Calculated properties

(110) WMnFeAl surface (F-43m, No. 216), film 4.1 angstroms in thickness / PBEsol / density of states within about 0.2 eV of the Fermi level: 1.141 states/eV per atom / spin polarisation near the Fermi level: -18.56 % / largest spin moment on one atom: 1.688 μB
(010) IrRh2In3 surface (Cmmm, No. 65), film 6.6 angstroms in thickness / r2SCAN+SOC / density of states within about 0.2 eV of the Fermi level: 0.663 states/eV per atom
(11-20) BaRh2Zn surface (R-3m, No. 166), film 8.8 angstroms in thickness / HSE06 / density of states within about 0.2 eV of the Fermi level: 0.370 states/eV per atom
Pt2PdGe4 (R-3m), (11-20) surface, 7.9 Å film / r2SCAN+SOC / density of states within about 0.2 eV of the Fermi level: 0.387 states/eV per atom
BaAg2Bi2 (P21/m) / r²SCAN / density of states within about 0.2 eV of the Fermi level: 0.350 states/eV per atom
(11-20) IrB surface (P-6m2, No. 187), film 7.5 angstroms in thickness / r²SCAN / density of states within about 0.2 eV of the Fermi level: 0.440 states/eV per atom
MoCr8, (101) slab, thickness ≈ 8 Å, indexed as {310} in the underlying cubic cell / HLE17 / density of states within about 0.2 eV of the Fermi level: 1.244 states/eV per atom
Hf4C2AsSe (P-6m2), (11-20) surface, 5.1 Å film / HSE06 / density of states within about 0.2 eV of the Fermi level: 0.479 states/eV per atom
PuRu (Pm-3m), (110) surface, 9.4 Å film / PBEsol+SOC (remark: doubtful) / density of states within about 0.2 eV of the Fermi level: 2.645 states/eV per atom / largest spin moment on one atom: 4.649 μB / largest orbital moment on one atom, in size: 2.251 μB
(10-10) YHg3 surface (P63/mmc, No. 194), film 11.3 angstroms in thickness / TM / density of states within about 0.2 eV of the Fermi level: 0.677 states/eV per atom
(010) Sc2CoSiGe surface (C2/m, No. 12), film 7.8 angstroms in thickness / LDA / density of states within about 0.2 eV of the Fermi level: 0.965 states/eV per atom
YRhZn, (10-10) film, about 12 Å thick (on the ordered crystal's own axes), with Ir for the outermost Rh / r²SCAN / density of states within about 0.2 eV of the Fermi level: 0.356 states/eV per atom